DFT results

α-cristobalite SiO2(101) slab terminated by 4.9 single Si–OH groups per nm² of surface, etch step (*O)2SiF2 + PF5(g) → (*O)SiF3 + *OPF4 (PF5 breaking the Si-O back bond; once the site has reacted with 1 HF), periodic slab with a lateral area of 1.63 nm² / HSE06-D3(BJ)//r²SCAN+rVV10 (remark: not checked against measurements) / E_ads of the reactant (negative if bound): -0.29 eV / ΔE (separated reactants → product): 0.43 eV / reaction energy E_rxn of product formation at the best site located, referenced to infinitely separated reactants: 0.28 eV
Si(100) 2×1 with each dimer OH-capped on one atom and H-capped on the other, the OH-capped atoms all on the same side of the row, etch step (*Si)2(*SiH)Si(OH) + H2O(g) → (*Si)2Si(OH)2 + *SiH2 (H2O breaking the Si-Si dimer bond), lateral cell area of 1.18 nm² / ωB97M-V//r²SCAN+rVV10 with a CCSD(T) cluster correction (remark: not checked against measurements) / reactant adsorption energy before reaction (negative means binding): -0.60 eV / ΔE_rxn (separated reactants → product): -1.03 eV
β-phase Si3N4 (0001) surface functionalized with OH at 6.0 groups/nm² and NH at 6.0 groups/nm², etch step (*N)2(*NH)Si(OH) + H2O(g) → (*N)2Si(OH)2···*NH2 (H2O adding across the Si-N back bond (to *NH)), periodic slab with a lateral area of 1.50 nm² / RPBE//r²SCAN+rVV10 (remark: not checked against measurements; the surface is metastable, as it has a lower form) / E_ads of the reactant (negative if bound): -0.23 eV / ΔE (separated reactants → product): 1.66 eV
H-terminated Ge(001)-(2×1) except at the reaction site, reaction C2H4(g) → C2H4* (addition to dangling bonds; one C atom bonds to each site) at the two atoms of one dimer (bare Ge and bare Ge), 2.56 nm² slab cell / RPBE//r²SCAN+rVV10 (remark: not checked against measurements) / reactant adsorption energy (negative if bound): -0.07 eV / reaction energy ΔE, separated reactants → product: -0.70 eV
H-covered Si(001)-2×1, reaction Si3H8(g) + H* → Si2H5* + SiH4(g) (exchange with a surface group; the molecule's Si atom gives one of its own H atoms to the leaving group, and takes the surface's) at a surface Ge atom next to Ge, 2.36 nm² cell / HSE06-D3(BJ)//r²SCAN+rVV10 (remark: not checked against measurements) / reactant adsorption energy (negative if bound): -0.67 eV / reaction energy with both reactants and products at infinite separation: -0.66 eV / energy of the adsorbed products relative to the separated reactants, before desorption: -0.95 eV / desorption energy of the gaseous product: 0.29 eV
clean Pd(111), etch step CH3Cl(g) → CH3 (on 1 Pd) + Cl (on 3 Pd) (CH3Cl breaking its C-Cl bond), lateral cell area of 1.05 nm² / rev-vdW-DF2//r²SCAN+rVV10 (remark: not checked against measurements; its electronic state is in doubt) / reactant adsorption energy before reaction (negative means binding): -0.52 eV / ΔE_rxn (separated reactants → product): -1.27 eV
bare a-InGaZnO4, etch step *In + *OH + HBr(g) → *In-Br + H2O(g) (HBr turning OH into H2O, with its Br going to In; once the site has reacted with 1 HBr), lateral cell area of 1.16 nm² / r²SCAN+rVV10 (remark: not checked against measurements; one patch of a glass that a learned potential made; the reference surface relaxed to a lower form) / reactant adsorption energy before reaction (negative means binding): -0.72 eV
bare m-HfO2(001) surface, etch step NF3(g) → F (on 2 Hf) + NF2 (on 1 Hf) (NF3 breaking its N-F bond), lateral cell area of 1.06 nm² / RPBE//r²SCAN+rVV10 (remark: not checked against measurements; the surface is metastable, as it has a lower form) / reactant adsorption energy before reaction (negative means binding): 0.24 eV / ΔE_rxn (separated reactants → product): -0.13 eV
hydroxylated β-Ga2O3(010), with 5.8 terminal OH and 5.8 bridging OH per nm², reaction O-H* + SnI4 → O-SnI3* + HI (first ligand exchange), 1.37 nm² cell / RPBE//r²SCAN+rVV10 (remark: not checked against measurements) / reactant adsorption energy (negative if bound): 0.54 eV / reaction energy with both reactants and products at infinite separation: 1.07 eV / best-site reaction energy including product desorption, from separated reactants to separated products (best of the sites found): 1.15 eV / energy of the adsorbed products relative to the separated reactants, before desorption: 1.28 eV / desorption energy of the gaseous product: -0.21 eV
fluorinated wz-ZnO(10-10), 11.9 F nm⁻², ligand transfer F* + Si(CH3)3(NMe2) → NMe2* + SiF(CH3)3, which hands NMe2 to a top Zn atom (originally bonded to 4 F and 1 O), lateral cell area of 1.34 nm² / RPBE//r²SCAN+rVV10 (remark: not checked against measurements; the surface is metastable, as it has a lower form) / reactant adsorption energy before reaction (negative means binding): -0.43 eV / energy of the separated products relative to the separated reactants: -0.79 eV / net reaction energy including product desorption, relative to the separated reactants, for the lowest-energy surface form found: -0.38 eV
OH-covered 4H-SiC(0001) (one OH on each outermost Si), etch step (*C)3Si(OH) + HF(g) → (*C)3SiF + H2O(g) (HF replacing OH), periodic slab with a lateral area of 0.98 nm² / HSE06-D3(BJ)//r²SCAN+rVV10 with a CCSD(T) cluster correction (remark: not checked against measurements; on the hexagonally stacked one of this polytype's two terraces) / E_ads of the reactant (negative if bound): -0.41 eV / E_rxn (non-interacting products minus non-interacting reactants): -0.11 eV / reaction energy before product desorption (relative to isolated reactants): -0.55 eV / desorption energy of the gas-phase product: 0.44 eV
clean tetragonal SrTiO3(001) with TiO2 as the outermost layer, etch step CF3I(g) → CF3 (on 1 O and 1 Ti) + I (on 1 Ti) (CF3I breaking its C-I bond), lateral cell area of 1.21 nm² / RPBE//r²SCAN+rVV10 (remark: not checked against measurements) / reactant adsorption energy before reaction (negative means binding): 0.24 eV / ΔE_rxn (separated reactants → product): -1.45 eV
clean InP(110) surface, reaction PH2C(CH3)3(g) → PHC(CH3)3* + H* (dissociative adsorption; PHC(CH3)3 goes to the In atom and H to the P atom) at two bonded surface atoms (bare In and bare P), periodic cell with a 1.47 nm² cross section / rev-vdW-DF2//r²SCAN+rVV10 (remark: not checked against measurements) / E_ads before reaction (negative = bound): -1.04 eV / product energy relative to the isolated reactants: -0.81 eV
Cl-covered Si0.75Ge0.25(001)-2×1, strained to the lattice of Si (−1.0%), reaction H(g) + Cl* → HCl(g) (abstraction by a radical) at a surface Si atom, 2.36 nm² cell / RPBE//r²SCAN+rVV10 (remark: not checked against measurements; one random arrangement of the alloy) / reactant adsorption energy (negative if bound): 0.08 eV / reaction energy with both reactants and products at infinite separation: -0.72 eV / energy of the adsorbed products relative to the separated reactants, before desorption: -0.72 eV / desorption energy of the gaseous product: -0.01 eV
bare Rh(111), reaction AlMe3 → AlMe2* + Me* (dissociative adsorption), 0.99 nm² cell / r²SCAN+rVV10 (remark: not checked against measurements; r2SCAN+rVV10's magnetism here may be an artefact) / reactant adsorption energy (negative if bound): -2.60 eV / reaction energy ΔE, separated reactants → product: -2.62 eV
W(110), with half a layer of O in threefold hollows (2×1), etch step HCl(g) → Cl (on 3 W) + H (on 1 O) (HCl splitting its H-Cl bond, starting over W and O), lateral cell area of 1.13 nm² / rev-vdW-DF2//r²SCAN+rVV10 (remark: not checked against measurements) / reactant adsorption energy before reaction (negative means binding): -0.28 eV / ΔE_rxn (separated reactants → product): -1.03 eV
AlN(10-10) with full NH2 coverage of the surface Al sites and full H coverage of the surface N sites (one per site), reaction N-AlMe2* + N2H4 → N-AlMe(NHNH2)* + CH4 (co-reactant's ligand exchange; following N-H* + AlMe3 → N-AlMe2* + CH4; the grafted Al is bonded to one N and one NH2 of the surface), 0.93 nm² slab cell / r²SCAN+rVV10 (remark: not checked against measurements) / reactant adsorption energy (negative if bound): -0.56 eV / reaction energy with both reactants and products at infinite separation: -0.58 eV / best-site reaction energy including product desorption, from separated reactants to separated products (best of the sites found): -1.20 eV / energy of the adsorbed products relative to the separated reactants, before desorption: -0.75 eV / desorption energy of the gaseous product: 0.17 eV
clean Mo(110), reaction TaCl5 → TaCl4* + Cl* (dissociative adsorption), 1.12 nm² slab cell / rev-vdW-DF2//r²SCAN+rVV10 (remark: not checked against measurements) / reactant adsorption energy (negative if bound): -4.31 eV / E_rxn at the most stable site found (product vs. separated reactants): -5.06 eV